Calculated properties

formula  system  method  remark  shift in adsorption energy vs. the clean surface (positive if weaker) [eV]
CH3O adsorbed on the (10-15) face of ruthenium already covered with 1.8 cyclopentadienyl ligands per square nanometer  lateral cell area: 1.69 nm²  rev-vdW-DF2  this method missed its lab check on clean surfaces; the clean surface's cell may differ in width  0.11
MoCl4 on Mo(321) with 5.4 preadsorbed Si atoms per nm²  lateral cell area: 1.11 nm²  optB88-vdW//rev-vdW-DF2  the same calculation in rev-vdW-DF2 missed its lab check on clean surfaces; it may split as it lands; an adsorbed state may be short-lived  2.20
CH3OH adsorbed on Ir(111) precovered with 2.5 Me-amd per nm²  1.61 nm² cell, Me-amd: N,N'-dimethylacetamidinate  RPBE//rev-vdW-DF2  the same calculation in rev-vdW-DF2 missed its lab check on clean surfaces; the clean surface's cell may differ in width; it binds differently on the clean surface  -0.15
Si3H8 adsorbed on Si-terminated NiSi2(111) precovered with 15.6 Ni per nm²  1.15 nm² cell  RPBE//rev-vdW-DF2  the same calculation in rev-vdW-DF2 missed its lab check on clean surfaces; an adsorbate has partly split; it may split as it lands; it binds differently on the clean surface  -2.08
SiH3SiHSiH3 adsorbed on Si-terminated MnP-type RhSi(011) (axes b < a < c) precovered with 4.4 PF3 per nm²  lateral cell area: 1.58 nm²  RPBE//rev-vdW-DF2  the same calculation in rev-vdW-DF2 missed its lab check on clean surfaces; an adsorbed state may be short-lived; an adsorbate has partly split  2.50
TiCpCl3 adsorbed on Si-terminated C54-TiSi2(111) precovered with 17.6 Ti per nm²  lateral cell area: 1.36 nm²  rev-vdW-DF2  this method missed its lab check on clean surfaces; the program warned about an electronic state; an adsorbed state may be short-lived; it may split as it lands; it binds differently on the clean surface  -3.99
SiH3CH3 adsorbed at Ni/Si-terminated NiSi(111) with 0.6 nm⁻² of pre-adsorbed iPr-dad  1.54 nm² cell, iPr-dad: 1,4-diisopropyl-1,4-diazabutadiene  optB88-vdW//rev-vdW-DF2  the same calculation in rev-vdW-DF2 missed its lab check on clean surfaces; an adsorbed state may be short-lived; the clean surface's cell may differ in width  -0.04
SiCl4 adsorbate on Si-terminated Mo3Si(110) bearing 17.7 Mo atoms nm⁻²  lateral cell area: 1.35 nm²  r2SCAN+rVV10//rev-vdW-DF2  the same calculation in rev-vdW-DF2 missed its lab check on clean surfaces; an adsorbed state may be short-lived; it may split as it lands; it binds differently on the clean surface  -0.42
N2H4 adsorbed on the (111) face of rhodium already covered with 1.3 cyclopentadienyl ligands per square nanometer  lateral cell area: 1.57 nm²  RPBE//rev-vdW-DF2  the same calculation in rev-vdW-DF2 missed its lab check on clean surfaces; the clean surface's cell may differ in width  0.28
Si3H8 adsorbed on Si-terminated NbSi2(10-12) precovered with 3.9 N(CH3)2 per nm²  1.53 nm² cell  r2SCAN+rVV10//rev-vdW-DF2  the same calculation in rev-vdW-DF2 missed its lab check on clean surfaces; an adsorbed state may be short-lived; it may split as it lands; it binds differently on the clean surface  1.15
Pt(CH3)3Cp adsorbed on Si-terminated PtSi(011) (axes b < a < c) precovered with 5.7 I per nm²  lateral cell area: 1.58 nm²  RPBE//rev-vdW-DF2  the same calculation in rev-vdW-DF2 missed its lab check on clean surfaces; it binds differently on the clean surface  0.14
RuCp2 adsorbed on Al-terminated RuAl(100) precovered with 16.1 H per nm²  lateral cell area: 1.61 nm²  r2SCAN+rVV10//rev-vdW-DF2  the same calculation in rev-vdW-DF2 missed its lab check on clean surfaces; it binds differently on the clean surface  -1.06
Si3H8 on Co/Si-terminated CoSi(100) with preadsorbed acac (2.6 nm⁻²)  1.56 nm² cell, acac: acetylacetonate  r2SCAN+rVV10//rev-vdW-DF2  the same calculation in rev-vdW-DF2 missed its lab check on clean surfaces; an adsorbate has partly split; it may split as it lands; an adsorbed state may be short-lived; the slab's lower magnetic state isn't used; the clean surface's cell may differ in width  2.08
AlCl3 on Al/Sc-terminated Al3Sc(111) with preadsorbed acac (2.5 nm⁻²)  2.03 nm² cell, acac: acetylacetonate  optB88-vdW//rev-vdW-DF2  the same calculation in rev-vdW-DF2 missed its lab check on clean surfaces; the layer rearranges into a higher form than its reference, and a lower one may exist; the clean surface's cell may differ in width  -0.21
SiCl4 adsorbed on Ni-terminated δ-Ni2Si(100) (axes b < a < c) precovered with 13.4 Si per nm²  1.05 nm² cell  r2SCAN+rVV10//rev-vdW-DF2  the same calculation in rev-vdW-DF2 missed its lab check on clean surfaces; it binds differently on the clean surface  0.70
SiH3SiH2 adsorbed on Ru/Si-terminated CsCl-type RuSi(110) precovered with 3.1 PF3 per nm²  lateral cell area: 0.97 nm²  RPBE//rev-vdW-DF2  the same calculation in rev-vdW-DF2 missed its lab check on clean surfaces; an adsorbate has partly split; a bond is so stretched that an adsorbate may be little more than its pieces; an adsorbed state may be short-lived  0.77
MoCl5 adsorbed on Si-terminated tetragonal MoSi2(112) precovered with 6.5 CH3 per nm²  1.24 nm² cell  rev-vdW-DF2  this method missed its lab check on clean surfaces; the surface itself rearranges; includes a transfer of charge that depends on the cell, and is probably overstated; it may split as it lands; an adsorbed state may be short-lived; the layer has a lower arrangement that the search missed; may include a further rebuilding of the surface; it binds differently on the clean surface  2.21
WO2Cl2 on Si-terminated tetragonal WSi2(112) with 8.0 preadsorbed Cl atoms per nm²  lateral cell area: 1.24 nm²  rev-vdW-DF2  this method missed its lab check on clean surfaces; the surface itself rearranges; the layer rearranges into a higher form than its reference, and a lower one may exist; an adsorbed state may be short-lived; it may split as it lands; the layer has a lower arrangement that the search missed; may include a further rebuilding of the surface  2.26
AlH3(N(CH3)3) adsorbed on Al/Ni-terminated NiAl(110) precovered with 2.4 dmap per nm²  1.64 nm² cell, dmap: 1-dimethylamino-2-propoxide  optB88-vdW//rev-vdW-DF2  the same calculation in rev-vdW-DF2 missed its lab check on clean surfaces; the layer has a lower arrangement that the search missed; the clean surface's cell may differ in width  0.05